Calculated properties

When tetragonal Mg₄PbP₂Sb₂ (space group P4/mmm) is calculated with MACE-MPA-0 (machine-learned potential), the elastic constant C11 is 71.58 GPa, the elastic constant C12 is 39.43 GPa, the elastic constant C13 is 32.53 GPa, the elastic constant C33 is 51.61 GPa and the elastic constant C44 is -0.52 GPa.